[LAK on r2SCAN geometries] amorphous In-Ga oxide (In:Ga = 2:1), In atom (neighbours O at 2.05, 2.06 and 2.11 Å; nearest metal In at 3.09 Å; 2.18 Å from the defect) at an O vacancy (charge +1; the missing O was bonded to 4 In; nearest metals In at 2.1 Å, In at 2.2 Å, In at 2.3 Å, In at 2.7 Å and Ga at 3.6 Å) (remark: not checked against measurements; a learned potential made the glass; the isotropic part lacks core polarization; this form is never the stable one in HSE06): ¹¹⁵In Fermi contact hyperfine coupling = 1087 MHz, ¹¹⁵In A-tensor principal value (smallest by absolute value) = 1024 MHz, principal value of A(¹¹⁵In) with the second-largest magnitude = 1029 MHz, ¹¹⁵In hyperfine coupling tensor principal component (largest in magnitude) = 1207 MHz
[HSE06 on r2SCAN geometries] amorphous In-Zn mixed oxide with a molar In-to-Zn ratio of 1:1, In atom (neighbours O at 2.09, 2.17, 2.21 and 2.26 Å; nearest metal Zn at 3.01 Å; 2.01 Å from the defect) with the most spin in its sphere at an O vacancy (charge +1; the missing O was bonded to 2 In and 1 Zn; nearest metals In at 2.0 Å, Zn at 2.1 Å, In at 2.2 Å, In at 3.1 Å and In at 3.3 Å) (remark: not checked against measurements; a learned potential made the glass; it may ionize in a larger cell; this method's Ga and In couplings were 30 to 70% too small in two measured radicals; the isotropic part lacks core polarization; this form is never the stable one in HSE06): ¹¹⁵In Fermi contact hyperfine coupling = 3490 MHz, ¹¹⁵In A-tensor principal value (smallest by absolute value) = 3398 MHz, principal value of A(¹¹⁵In) with the second-largest magnitude = 3402 MHz, ¹¹⁵In hyperfine coupling tensor principal component (largest in magnitude) = 3670 MHz
[HSE06 on r2SCAN geometries] amorphous InGaZnO_x (In/Ga/Zn molar ratio 5/1/6), In atom (neighbours O at 2.06, 2.11, 2.20 and 2.21 Å; nearest metal Zn at 3.02 Å; 1.96 Å from the defect) with the most spin in its sphere at an O vacancy (charge +1; the missing O was bonded to 1 In, 1 Ga and 2 Zn; nearest metals Ga at 1.9 Å, In at 2.0 Å, Zn at 2.0 Å, Zn at 2.8 Å and Zn at 2.9 Å) (remark: not checked against measurements; a learned potential made the glass; it may ionize in a larger cell; this method's Ga and In couplings were 30 to 70% too small in two measured radicals; the isotropic part lacks core polarization; this form is never the stable one in HSE06): ¹¹⁵In Fermi contact hyperfine coupling = 2520 MHz, ¹¹⁵In A-tensor principal value (smallest by absolute value) = 2429 MHz, principal value of A(¹¹⁵In) with the second-largest magnitude = 2432 MHz, ¹¹⁵In hyperfine coupling tensor principal component (largest in magnitude) = 2698 MHz
[LAK on r2SCAN geometries] InGaZnO4 (amorphous, low density, 5.24 g/cm³), In atom (neighbours O at 2.10, 2.12, 2.14, 2.20 and 2.23 Å; nearest metal Zn at 3.01 Å; 3.61 Å from the defect) at an O vacancy holding one H (charge 0; as H on metal; the missing O was bonded to 1 In, 1 Ga and 1 Zn; nearest metals Ga at 1.7 Å, Zn at 1.9 Å, Zn at 2.9 Å, In at 3.1 Å and In at 3.6 Å) (remark: not checked against measurements; a learned potential made the glass; it may ionize in a larger cell; the isotropic part lacks core polarization): ¹¹⁵In Fermi contact hyperfine coupling = 184 MHz, ¹¹⁵In A-tensor principal value (smallest by absolute value) = 183 MHz, principal value of A(¹¹⁵In) with the second-largest magnitude = 183 MHz, ¹¹⁵In hyperfine coupling tensor principal component (largest in magnitude) = 186 MHz
[HSE06 on r2SCAN geometries] amorphous InGaZnO_x (In/Ga/Zn molar ratio 3/1/1), In atom (neighbours O at 2.11, 2.12, 2.15, 2.18 and 2.24 Å; nearest metal Ga at 3.00 Å; 2.11 Å from the defect) at an O vacancy (charge +1; the missing O was bonded to 3 In; nearest metals In at 2.0 Å, In at 2.1 Å, In at 2.3 Å, In at 3.3 Å and Ga at 3.6 Å) (remark: not checked against measurements; a learned potential made the glass; it may ionize in a larger cell; this method's Ga and In couplings were 30 to 70% too small in two measured radicals; the isotropic part lacks core polarization; this form is never the stable one in HSE06): ¹¹⁵In Fermi contact hyperfine coupling = 1231 MHz, ¹¹⁵In A-tensor principal value (smallest by absolute value) = 1192 MHz, principal value of A(¹¹⁵In) with the second-largest magnitude = 1195 MHz, ¹¹⁵In hyperfine coupling tensor principal component (largest in magnitude) = 1305 MHz
[r2SCAN] amorphous In-Zn mixed oxide with a molar In-to-Zn ratio of 1:2, In atom (neighbours O at 2.06, 2.08, 2.14, 2.22 and 2.25 Å; nearest metal Zn at 2.97 Å; 4.18 Å from the defect) at an O vacancy (charge +1; the missing O was bonded to 1 In and 2 Zn; nearest metals Zn at 1.9 Å, Zn at 1.9 Å, In at 2.1 Å, Zn at 3.3 Å and Zn at 3.4 Å) (remark: not checked against measurements; a learned potential made the glass; this method's Ga and In couplings were 30 to 70% too small in two measured radicals; the isotropic part lacks core polarization; this form is never the stable one in HSE06): ¹¹⁵In Fermi contact hyperfine coupling = 16.5 MHz, ¹¹⁵In A-tensor principal value (smallest by absolute value) = 15.9 MHz, principal value of A(¹¹⁵In) with the second-largest magnitude = 16.2 MHz, ¹¹⁵In hyperfine coupling tensor principal component (largest in magnitude) = 17.2 MHz
[HSE06 on r2SCAN geometries] amorphous In-Ga-Zn oxide (In:Ga:Zn = 2:3:1), In atom (neighbours O at 2.09, 2.10, 2.10 and 2.25 Å; nearest metal Ga at 3.21 Å; 2.03 Å from the defect) with the most spin in its sphere at an O vacancy holding one H (charge 0; as H on metal; the missing O was bonded to 2 In, 1 Ga and 1 Zn; nearest metals In at 1.9 Å, In at 2.0 Å, In at 2.6 Å, In at 2.8 Å and Ga at 3.4 Å) (remark: not checked against measurements; a learned potential made the glass; this method's Ga and In couplings were 30 to 70% too small in two measured radicals; the isotropic part lacks core polarization; this form is never the stable one in HSE06): ¹¹⁵In Fermi contact hyperfine coupling = 2063 MHz, ¹¹⁵In A-tensor principal value (smallest by absolute value) = 2012 MHz, principal value of A(¹¹⁵In) with the second-largest magnitude = 2016 MHz, ¹¹⁵In hyperfine coupling tensor principal component (largest in magnitude) = 2163 MHz
[HSE06 on r2SCAN geometries] amorphous InGaZnO_x (In/Ga/Zn molar ratio 4/1/1), In atom (neighbours O at 2.06, 2.10, 2.10, 2.14 and 2.29 Å; nearest metal Ga at 3.06 Å; 5.05 Å from the defect) at an O vacancy (charge +1; the missing O was bonded to 4 In; nearest metals In at 2.2 Å, In at 2.3 Å, In at 2.5 Å, In at 2.7 Å and Ga at 3.3 Å) (remark: not checked against measurements; a learned potential made the glass; it may ionize in a larger cell; this method's Ga and In couplings were 30 to 70% too small in two measured radicals; the isotropic part lacks core polarization; this form is never the stable one in HSE06): ¹¹⁵In Fermi contact hyperfine coupling = 177 MHz, ¹¹⁵In A-tensor principal value (smallest by absolute value) = 173 MHz, principal value of A(¹¹⁵In) with the second-largest magnitude = 173 MHz, ¹¹⁵In hyperfine coupling tensor principal component (largest in magnitude) = 185 MHz
[LAK on r2SCAN geometries] amorphous In-Ga-Zn oxide (In:Ga:Zn = 5:1:3), In atom (neighbours O at 2.01, 2.06, 2.23 and 2.25 Å; nearest metal Zn at 3.15 Å; 2.1 Å from the defect) at an O vacancy (charge +1; the missing O was bonded to 3 In and 1 Zn; nearest metals In at 1.9 Å, In at 2.1 Å, In at 2.7 Å, Zn at 2.7 Å and In at 3.6 Å) (remark: not checked against measurements; a learned potential made the glass; it may ionize in a larger cell; the isotropic part lacks core polarization; this form is never the stable one in HSE06): ¹¹⁵In Fermi contact hyperfine coupling = 399 MHz, ¹¹⁵In A-tensor principal value (smallest by absolute value) = 361 MHz, principal value of A(¹¹⁵In) with the second-largest magnitude = 366 MHz, ¹¹⁵In hyperfine coupling tensor principal component (largest in magnitude) = 472 MHz
[LAK on r2SCAN geometries] amorphous In-Ga mixed oxide with a molar In-to-Ga ratio of 1:2, In atom (neighbours O at 2.03, 2.06, 2.10 and 2.16 Å; nearest metal Ga at 3.19 Å; 4.99 Å from the defect) at an O vacancy (charge +1; the missing O was bonded to 1 In and 2 Ga; nearest metals In at 1.9 Å, Ga at 1.9 Å, Ga at 2.3 Å, Ga at 3.1 Å and Ga at 3.7 Å) (remark: not checked against measurements; a learned potential made the glass; the isotropic part lacks core polarization; this form is never the stable one in HSE06): ¹¹⁵In Fermi contact hyperfine coupling = 91.0 MHz, ¹¹⁵In A-tensor principal value (smallest by absolute value) = 87.0 MHz, principal value of A(¹¹⁵In) with the second-largest magnitude = 87.0 MHz, ¹¹⁵In hyperfine coupling tensor principal component (largest in magnitude) = 100 MHz
[LAK on r2SCAN geometries] amorphous In-Zn mixed oxide with a molar In-to-Zn ratio of 2:1, In atom (neighbours O at 2.09, 2.10, 2.12, 2.16 and 2.24 Å; nearest metal In at 3.06 Å; 2.15 Å from the defect) at an O vacancy (charge +1; the missing O was bonded to 3 In and 1 Zn; nearest metals In at 1.8 Å, In at 2.2 Å, Zn at 2.2 Å, In at 2.8 Å and In at 3.6 Å) (remark: not checked against measurements; a learned potential made the glass; it may ionize in a larger cell; the isotropic part lacks core polarization; this form is never the stable one in HSE06): ¹¹⁵In Fermi contact hyperfine coupling = 303 MHz, ¹¹⁵In A-tensor principal value (smallest by absolute value) = 278 MHz, principal value of A(¹¹⁵In) with the second-largest magnitude = 280 MHz, ¹¹⁵In hyperfine coupling tensor principal component (largest in magnitude) = 350 MHz
[r2SCAN] amorphous InGaZnO_x (In/Ga/Zn molar ratio 1/4/1), In atom (neighbours O at 2.01, 2.08, 2.10, 2.10 and 2.24 Å; nearest metal Ga at 3.00 Å; 3.69 Å from the defect) at an O vacancy (charge +1; the missing O was bonded to 2 Ga; nearest metals Ga at 1.9 Å, Ga at 2.4 Å, Zn at 2.7 Å, Ga at 2.9 Å and Zn at 3.0 Å) (remark: not checked against measurements; a learned potential made the glass; this method's Ga and In couplings were 30 to 70% too small in two measured radicals; the isotropic part lacks core polarization; this form is never the stable one in HSE06): ¹¹⁵In Fermi contact hyperfine coupling = 67.3 MHz, ¹¹⁵In A-tensor principal value (smallest by absolute value) = 66.4 MHz, principal value of A(¹¹⁵In) with the second-largest magnitude = 66.9 MHz, ¹¹⁵In hyperfine coupling tensor principal component (largest in magnitude) = 68.6 MHz
[HSE06 on r2SCAN geometries] amorphous In-Zn mixed oxide with a molar In-to-Zn ratio of 1:5, In atom (neighbours O at 2.11, 2.13, 2.19 and 2.19 Å; nearest metal Zn at 3.05 Å; 1.94 Å from the defect) with the most spin in its sphere at an O vacancy (charge +1; the missing O was bonded to 3 In; nearest metals In at 1.9 Å, In at 2.2 Å, In at 2.9 Å, Zn at 3.1 Å and Zn at 3.2 Å) (remark: not checked against measurements; a learned potential made the glass; it may ionize in a larger cell; this method's Ga and In couplings were 30 to 70% too small in two measured radicals; the isotropic part lacks core polarization; this form is never the stable one in HSE06): ¹¹⁵In Fermi contact hyperfine coupling = 2015 MHz, ¹¹⁵In A-tensor principal value (smallest by absolute value) = 1958 MHz, principal value of A(¹¹⁵In) with the second-largest magnitude = 1965 MHz, ¹¹⁵In hyperfine coupling tensor principal component (largest in magnitude) = 2123 MHz
[LAK on r2SCAN geometries] amorphous InGaZnO_x (In/Ga/Zn molar ratio 1/3/2), In atom (neighbours O at 2.08, 2.09, 2.10, 2.18 and 2.31 Å; nearest metal Ga at 3.04 Å; 2.56 Å from the defect) at an O vacancy (charge +1; the missing O was bonded to 1 In, 1 Ga and 1 Zn; nearest metals Zn at 1.7 Å, Ga at 1.9 Å, In at 2.6 Å, Ga at 3.0 Å and Ga at 3.0 Å) (remark: not checked against measurements; a learned potential made the glass; the isotropic part lacks core polarization; this form is never the stable one in HSE06): ¹¹⁵In Fermi contact hyperfine coupling = 44.4 MHz, ¹¹⁵In A-tensor principal value (smallest by absolute value) = 43.4 MHz, principal value of A(¹¹⁵In) with the second-largest magnitude = 43.8 MHz, ¹¹⁵In hyperfine coupling tensor principal component (largest in magnitude) = 46.1 MHz
[r2SCAN] amorphous In-Ga-Zn oxide (In:Ga:Zn = 2:1:1), In atom (neighbours O at 2.07, 2.15, 2.18, 2.19 and 2.27 Å; nearest metal In at 3.15 Å; 2.11 Å from the defect) at an O vacancy (charge +1; the missing O was bonded to 2 In and 1 Ga; nearest metals In at 2.0 Å, In at 2.1 Å, Ga at 2.8 Å, Zn at 3.7 Å and Ga at 3.8 Å) (remark: not checked against measurements; a learned potential made the glass; this method's Ga and In couplings were 30 to 70% too small in two measured radicals; the isotropic part lacks core polarization; this form is never the stable one in HSE06): ¹¹⁵In Fermi contact hyperfine coupling = 529 MHz, ¹¹⁵In A-tensor principal value (smallest by absolute value) = 505 MHz, principal value of A(¹¹⁵In) with the second-largest magnitude = 506 MHz, ¹¹⁵In hyperfine coupling tensor principal component (largest in magnitude) = 577 MHz
[HSE06 on r2SCAN geometries] amorphous InGaZnO_x (In/Ga/Zn molar ratio 10/1/1), In atom (neighbours O at 2.08, 2.08, 2.09, 2.20 and 2.21 Å; nearest metal Zn at 3.02 Å; 4.16 Å from the defect) at an O vacancy (charge +1; the missing O was bonded to 2 Ga and 1 Zn; nearest metals Ga at 1.8 Å, Ga at 1.9 Å, Zn at 2.1 Å, Ga at 3.2 Å and In at 3.5 Å) (remark: not checked against measurements; a learned potential made the glass; it may ionize in a larger cell; this method's Ga and In couplings were 30 to 70% too small in two measured radicals; the isotropic part lacks core polarization; this form is never the stable one in HSE06): ¹¹⁵In Fermi contact hyperfine coupling = 150 MHz, ¹¹⁵In A-tensor principal value (smallest by absolute value) = 146 MHz, principal value of A(¹¹⁵In) with the second-largest magnitude = 146 MHz, ¹¹⁵In hyperfine coupling tensor principal component (largest in magnitude) = 160 MHz